First-principles data

Zn in place of one Ta atom 0.9 Å below the N-terminated ε-TaN(10-11) surface | r²SCAN+rVV10 on rescaled rev-vdW-DF2 geometries (remark: the same calculation in rev-vdW-DF2 missed its lab check on pure metals) | formation energy of substitutional Zn on the Ta site (referenced to the elemental solids) 2.28 eV | solute segregation energy (zero at the corresponding site 3.3 Å deep, negative where this site is more stable) -1.30 eV
single zinc atom substituted into the titanium lattice 2.2 Å beneath the (0001) face | r²SCAN+rVV10 on rescaled rev-vdW-DF2 geometries (remark: the same calculation in rev-vdW-DF2 missed its lab check on pure metals; magnetic, but relaxed without spin) | formation energy of substitutional Zn on the Ti site (referenced to the elemental solids) -0.24 eV | solute segregation energy (zero at the corresponding site 4.5 Å deep, negative where this site is more stable) 0.16 eV
Ni in place of one Ru atom 4.4 Å below the Ru(10-11) surface | BEEF-vdW on rescaled rev-vdW-DF2 geometries (remark: the same calculation in rev-vdW-DF2 missed its lab check on pure metals) | substitution energy relative to bulk Ru and ferromagnetic bulk Ni 0.36 eV
Nb in place of one Cu atom 1.0 Å below the Al-terminated θ-CuAl2(001) surface | r²SCAN+rVV10 on rescaled rev-vdW-DF2 geometries (remark: the same calculation in rev-vdW-DF2 missed its lab check on pure metals) | formation energy of substitutional Nb on the Cu site (referenced to the elemental solids) 0.92 eV
substitutional Rh at the Ti site 0.2 Å below the Si/Ti-terminated Ti₅Si₃(0001) surface | RPBE on rescaled rev-vdW-DF2 geometries (remark: the same calculation in rev-vdW-DF2 missed its lab check on pure metals) | formation energy of substitutional Rh on the Ti site (referenced to the elemental solids) -0.61 eV | solute segregation energy (zero at the corresponding site 5.1 Å deep, negative where this site is more stable) -0.97 eV
Ti in place of one Co atom in the top plane of the Co/Si-terminated CoSi2(110) surface | r²SCAN+rVV10 on rescaled rev-vdW-DF2 geometries (remark: the same calculation in rev-vdW-DF2 missed its lab check on pure metals) | formation energy of substitutional Ti on the Co site, referenced to solid Ti and ferromagnetic solid Co 0.05 eV
single Sn_Si defect 5.6 Å beneath the Si-terminated ZrSi₂(021) surface, cell axes ordered c < a < b | BEEF-vdW on rescaled rev-vdW-DF2 geometries (remark: the same calculation in rev-vdW-DF2 missed its lab check on pure metals) | substitution energy referenced to solid α-Sn and solid Si 1.48 eV
Ag in place of one Ni atom 5.2 Å below the ferromagnetic Ni(100) surface | BEEF-vdW on rescaled rev-vdW-DF2 geometries (remark: the same calculation in rev-vdW-DF2 missed its lab check on pure metals) | formation energy of substitutional Ag on the Ni site, referenced to solid Ag and ferromagnetic solid Ni 1.16 eV
Zr-doped Ta(110) (one substitutional Zr in the topmost layer) | rev-vdW-DF2 (remark: this method missed its lab check on pure metals) | formation energy of substitutional Zr on the Ta site (referenced to the elemental solids) -0.44 eV | solute segregation energy (zero at the corresponding site 4.6 Å deep, negative where this site is more stable) -0.91 eV
H in place of one Rh atom 0.8 Å below the Si-terminated MnP-type RhSi(011) surface, axes b < a < c, H sits at the side of the vacancy, whose formation is included | RPBE on rescaled rev-vdW-DF2 geometries (remark: the same calculation in rev-vdW-DF2 missed its lab check on pure metals; metastable, as the impurity lies lower away from the site) | energy to substitute H for Rh, with H from ½ H₂(g) and Rh returned to Rh(s) 2.35 eV | solute segregation energy (zero at the corresponding site 3.3 Å deep, negative where this site is more stable) -0.48 eV
Si-terminated Mo₃Si(110) slab with one Zr atom substituted for Si in its uppermost atomic plane | rev-vdW-DF2 (remark: this method missed its lab check on pure metals) | formation energy of substitutional Zr on the Si site (referenced to the elemental solids) 1.34 eV | solute segregation energy (zero at the corresponding site 3.2 Å deep, negative where this site is more stable) -0.82 eV
Ag-doped Mo(100) (one substitutional Ag in the topmost layer) | BEEF-vdW on rescaled rev-vdW-DF2 geometries (remark: the same calculation in rev-vdW-DF2 missed its lab check on pure metals) | formation energy of substitutional Ag on the Mo site (referenced to the elemental solids) -0.63 eV | solute segregation energy (zero at the corresponding site 4.6 Å deep, negative where this site is more stable) -2.80 eV